TiVFe2 [P4/mmm, No. 123]; LDA; magnetization M: 0.12 Bohr magnetons per atom